Calculated properties

formula, case, method, remark, "core-level Al 2p3/2 binding energy (from the vacuum level of the adsorbate-free surface, calibrated to one measured line) [eV]"
"Al2O3 (amorphous, 7.2 surface F per nm²)", "surface Al atom (bonded to F and 4 O, and to F of the adsorbate; 3.4 Å below the adsorbate-free surface's top heavy atom) beside reacted SiF4 (split into F3Si (on Al, F and O) and F (on Al)), adsorbed at a surface density of 0.90 × 10¹⁴ per cm²", r²SCAN ΔSCF on r²SCAN+rVV10 geometries, "its lab check passed, but had no case like this; one small patch, and a learned potential made the glass; the surface is metastable, as it has a lower form; its calibration, in a metal, may not carry over; other products may be lower", 81.65